Relaxed structures from a DFT study of As on Ge's site next to interstitial O in Ge (Fd-3m); at the measured lattice

They can include metastable forms, forms that only their symmetry keeps from distorting, and reference structures, such as a clean host or a free molecule. Many lattices were held, and may come from another functional. Learned potentials proposed many of the starting structures, and made any amorphous part.

A supercell with the defect (1 As, 63 Ge and 1 O atoms, charge +1), relaxed in r2SCAN:
65
Lattice="-11.3141 0.0001 0 -0.0001 11.3155 0 0 0 -11.3156" pbc="T T T"
Ge -4.96 0.67 -10.611
Ge -2.065 3.5 -10.602
Ge -7.719 3.583 -10.594
Ge -10.605 6.344 -10.604
Ge -4.971 6.342 -10.6
Ge -2.217 9.089 -10.613
Ge -7.781 9.177 -10.615
Ge -10.401 0.996 -10.361
Ge -6.345 2.125 -9.196
Ge -3.537 4.916 -9.228
Ge -9.161 4.974 -9.181
Ge -6.349 7.791 -9.195
Ge -0.713 7.756 -9.211
Ge -9.192 10.57 -9.182
Ge -3.512 10.611 -9.211
Ge -0.644 2.271 -9.031
Ge -7.799 0.713 -7.797
Ge -2.086 0.715 -7.804
Ge -4.938 3.529 -7.778
Ge -2.146 6.347 -7.8
Ge -7.759 6.387 -7.771
Ge -10.628 9.169 -7.78
Ge -4.939 9.214 -7.791
Ge -10.567 3.661 -7.657
Ge -3.518 2.107 -6.39
Ge -6.358 4.947 -6.373
Ge -9.2 7.776 -6.361
Ge -3.554 7.765 -6.39
Ge -6.39 10.614 -6.401
Ge -0.713 10.6 -6.38
Ge -9.174 2.146 -6.344
Ge -0.722 5.019 -6.31
Ge -10.6 0.685 -4.972
Ge -5.012 0.743 -5.015
Ge -2.13 3.525 -4.957
Ge -4.953 6.353 -4.957
Ge -7.78 9.196 -4.967
Ge -2.126 9.171 -4.985
Ge -7.763 3.548 -4.932
Ge -10.613 6.393 -4.914
Ge -3.68 10.541 -3.677
Ge -0.686 2.113 -3.558
Ge -6.389 7.757 -3.557
Ge -9.165 10.633 -3.551
Ge -6.35 2.142 -3.525
Ge -9.217 4.93 -3.533
Ge -3.529 4.944 -3.548
Ge -0.717 7.795 -3.526
As -2.265 0.646 -2.288
Ge -10.566 9.188 -2.163
Ge -7.754 0.716 -2.12
Ge -10.599 3.503 -2.08
Ge -4.923 3.538 -2.113
Ge -7.796 6.345 -2.123
Ge -2.116 6.343 -2.131
Ge -4.982 9.152 -2.119
Ge -0.965 10.39 -0.922
Ge -3.53 2.095 -0.686
Ge -9.084 2.179 -0.691
Ge -0.7 4.941 -0.708
Ge -6.345 4.964 -0.713
Ge -3.584 7.702 -0.727
Ge -9.2 7.765 -0.699
Ge -6.373 10.589 -0.716
O -0.5 0.522 -0.028

A supercell with the defect (1 As, 63 Ge and 1 O atoms, charge +1), relaxed in HSE06:
65
Lattice="-11.3141 0.0001 0 -0.0001 11.3155 0 0 0 -11.3156" pbc="T T T"
Ge -4.956 0.672 -10.609
Ge -2.064 3.5 -10.605
Ge -7.72 3.582 -10.598
Ge -4.968 6.338 -10.601
Ge -10.604 6.351 -10.606
Ge -2.22 9.091 -10.607
Ge -7.776 9.178 -10.616
Ge -10.402 0.99 -10.367
Ge -6.346 2.126 -9.197
Ge -3.531 4.917 -9.226
Ge -9.167 4.97 -9.187
Ge -6.352 7.783 -9.197
Ge -0.708 7.763 -9.207
Ge -9.183 10.573 -9.183
Ge -3.517 10.609 -9.203
Ge -0.647 2.262 -9.037
Ge -7.793 0.711 -7.793
Ge -2.091 0.715 -7.798
Ge -4.941 3.533 -7.78
Ge -2.138 6.349 -7.797
Ge -7.766 6.38 -7.774
Ge -10.623 9.178 -7.778
Ge -4.944 9.204 -7.789
Ge -10.57 3.654 -7.664
Ge -3.521 2.114 -6.389
Ge -6.361 4.949 -6.372
Ge -9.198 7.778 -6.364
Ge -3.549 7.767 -6.388
Ge -6.387 10.607 -6.4
Ge -0.709 10.606 -6.377
Ge -9.178 2.142 -6.349
Ge -0.718 5.016 -6.31
Ge -10.604 0.69 -4.965
Ge -5.011 0.74 -5.016
Ge -2.133 3.53 -4.954
Ge -4.953 6.357 -4.957
Ge -7.782 9.195 -4.963
Ge -2.121 9.173 -4.984
Ge -7.768 3.543 -4.937
Ge -10.607 6.39 -4.916
Ge -3.672 10.544 -3.675
Ge -0.692 2.118 -3.553
Ge -6.384 7.763 -3.555
Ge -6.357 2.134 -3.531
Ge -9.211 4.932 -3.534
Ge -3.534 4.947 -3.545
Ge -0.717 7.787 -3.531
Ge -9.171 10.63 -3.549
As -2.264 0.649 -2.283
Ge -10.574 9.183 -2.166
Ge -7.76 0.712 -2.119
Ge -10.602 3.51 -2.08
Ge -4.93 3.532 -2.12
Ge -7.79 6.348 -2.123
Ge -2.121 6.346 -2.128
Ge -4.978 9.157 -2.117
Ge -0.969 10.39 -0.919
Ge -3.531 2.098 -0.692
Ge -9.088 2.183 -0.695
Ge -0.702 4.948 -0.708
Ge -6.344 4.961 -0.715
Ge -3.586 7.706 -0.723
Ge -9.197 7.77 -0.703
Ge -6.369 10.595 -0.715
O -0.485 0.502 -0.028

A supercell with the defect (1 As, 63 Ge and 1 O atoms, charge +1), relaxed in PBEsol:
65
Lattice="-11.3141 0.0001 0 -0.0001 11.3155 0 0 0 -11.3156" pbc="T T T"
Ge -4.958 0.67 -10.607
Ge -2.06 3.493 -10.607
Ge -7.716 3.578 -10.599
Ge -10.604 6.349 -10.604
Ge -4.968 6.337 -10.6
Ge -2.216 9.085 -10.6
Ge -7.772 9.171 -10.618
Ge -10.403 0.995 -10.368
Ge -6.345 2.125 -9.194
Ge -3.532 4.91 -9.234
Ge -9.166 4.964 -9.19
Ge -6.348 7.782 -9.193
Ge -0.706 7.758 -9.201
Ge -9.196 10.56 -9.195
Ge -3.517 10.605 -9.204
Ge -0.644 2.269 -9.029
Ge -7.807 0.706 -7.805
Ge -2.091 0.713 -7.803
Ge -4.94 3.534 -7.778
Ge -2.146 6.345 -7.8
Ge -7.767 6.377 -7.776
Ge -10.623 9.173 -7.771
Ge -4.941 9.204 -7.787
Ge -10.568 3.664 -7.652
Ge -3.517 2.113 -6.391
Ge -6.361 4.95 -6.372
Ge -9.195 7.773 -6.362
Ge -3.548 7.764 -6.387
Ge -6.392 10.61 -6.408
Ge -0.711 10.608 -6.377
Ge -9.177 2.14 -6.35
Ge -0.722 5.026 -6.304
Ge -10.604 0.692 -4.965
Ge -5.019 0.747 -5.025
Ge -2.131 3.528 -4.954
Ge -4.954 6.356 -4.956
Ge -7.777 9.193 -4.966
Ge -2.121 9.173 -4.985
Ge -7.767 3.543 -4.939
Ge -10.609 6.397 -4.907
Ge -3.686 10.54 -3.69
Ge -6.382 7.763 -3.552
Ge -9.165 10.63 -3.556
Ge -6.354 2.14 -3.529
Ge -0.687 2.121 -3.55
Ge -9.212 4.929 -3.536
Ge -3.533 4.947 -3.547
Ge -0.714 7.802 -3.519
As -2.269 0.646 -2.292
Ge -10.56 9.194 -2.155
Ge -7.755 0.71 -2.125
Ge -10.598 3.511 -2.076
Ge -4.925 3.533 -2.115
Ge -7.79 6.343 -2.126
Ge -2.119 6.347 -2.131
Ge -4.974 9.156 -2.114
Ge -0.969 10.391 -0.914
Ge -3.53 2.093 -0.688
Ge -9.082 2.178 -0.7
Ge -0.702 4.949 -0.708
Ge -6.343 4.961 -0.716
Ge -3.582 7.703 -0.722
Ge -9.193 7.764 -0.701
Ge -6.369 10.593 -0.716
O -0.527 0.549 -0.031

A supercell with the defect (1 As, 63 Ge and 1 O atoms, charge +1), relaxed in RPBE:
65
Lattice="-11.3141 0.0001 0 -0.0001 11.3155 0 0 0 -11.3156" pbc="T T T"
Ge -4.956 0.671 -10.609
Ge -2.056 3.488 -10.606
Ge -7.714 3.578 -10.6
Ge -10.604 6.348 -10.604
Ge -4.968 6.336 -10.598
Ge -2.212 9.086 -10.6
Ge -7.769 9.168 -10.62
Ge -10.402 0.996 -10.361
Ge -6.346 2.122 -9.194
Ge -3.532 4.903 -9.236
Ge -9.163 4.965 -9.192
Ge -6.344 7.784 -9.19
Ge -0.706 7.756 -9.2
Ge -9.203 10.547 -9.199
Ge -3.513 10.609 -9.206
Ge -0.637 2.279 -9.016
Ge -7.814 0.703 -7.815
Ge -2.086 0.714 -7.805
Ge -4.941 3.531 -7.777
Ge -2.148 6.341 -7.804
Ge -7.764 6.379 -7.777
Ge -10.627 9.169 -7.767
Ge -4.937 9.209 -7.786
Ge -10.561 3.677 -7.64
Ge -9.174 2.137 -6.35
Ge -3.515 2.111 -6.392
Ge -6.361 4.949 -6.372
Ge -9.196 7.77 -6.36
Ge -3.547 7.762 -6.388
Ge -6.398 10.611 -6.414
Ge -0.713 10.607 -6.375
Ge -0.726 5.033 -6.296
Ge -10.605 0.693 -4.967
Ge -5.025 0.75 -5.03
Ge -2.13 3.526 -4.954
Ge -4.954 6.357 -4.956
Ge -7.776 9.193 -4.968
Ge -2.12 9.169 -4.984
Ge -7.766 3.542 -4.938
Ge -10.61 6.402 -4.9
Ge -3.697 10.533 -3.699
Ge -6.384 7.761 -3.552
Ge -9.163 10.633 -3.559
Ge -6.351 2.142 -3.527
Ge -0.689 2.118 -3.548
Ge -9.218 4.923 -3.535
Ge -3.531 4.948 -3.548
Ge -0.711 7.81 -3.51
As -2.277 0.641 -2.305
Ge -7.752 0.709 -2.127
Ge -10.601 3.505 -2.073
Ge -4.92 3.535 -2.114
Ge -7.793 6.34 -2.13
Ge -2.116 6.347 -2.132
Ge -10.551 9.202 -2.149
Ge -4.974 9.153 -2.113
Ge -0.97 10.396 -0.917
Ge -3.526 2.091 -0.692
Ge -9.08 2.173 -0.7
Ge -0.703 4.948 -0.707
Ge -6.343 4.962 -0.719
Ge -3.58 7.701 -0.721
Ge -9.192 7.761 -0.701
Ge -6.368 10.592 -0.716
O -0.546 0.571 -0.029
